Calculated properties

Task: estimate the GGA-PBE result for tetragonal La2YSc3O9 [P4/mmm].
Answer: hole effective mass m_h* harmonically averaged over directions 0.733 m_0

Task: estimate the GW (G₀W₀@PBE) result for hexagonal SiSn [P-6m2].
Answer: theoretical bandgap energy 0.51 eV

Task: estimate the GGA-PBE result for tetragonal Mn2PdZn [P4/mmm] (remark: not the ground state).
Answer: net spin moment 1.95 Bohr magnetons per atom

Q: What does MS2 give for orthorhombic Ti2NbCo8Cu [Pmm2] (remark: doubtful: it includes the strain energy of another functional's geometry)?
A: The ΔE_f is -0.13 eV per atom.